clean copper (111) versus OH-terminated amorphous SiO2 (4.1 OH/nm²), initial uptake of HfCl4 after the inhibitor pyridine (100 Pa; a full layer wherever it stays), precursor pressure at the surface 10 Pa by transition-state theory on optB88-vdW//r²SCAN+rVV10 (no better than guessing on published processes) (remark: r2SCAN+rVV10 missed its lab check on sticking probabilities; first steps on ideal surfaces, not a film's selectivity; one patch of a glass that a learned potential made; the limits are for a further step that takes 1 s or no time; the slab has a lower form; this approach missed its lab check on selectivity; uptake on Cu(111) is rough) => minimum log10 ratio of the uptake rate on Cu(111) to that on SiO2 at 150 °C -8.1, minimum log10 ratio of the uptake rate on Cu(111) to that on SiO2 at 250 °C -9.6, minimum log10 ratio of the uptake rate on Cu(111) to that on SiO2 at 350 °C -10.5, maximum log10 ratio of uptake rates, Cu(111) over SiO2, at 150 °C (upper bound) 0.0, maximum log10 ratio of uptake rates, Cu(111) over SiO2, at 250 °C (upper bound) 0.0, maximum log10 ratio of uptake rates, Cu(111) over SiO2, at 350 °C (upper bound) 0.0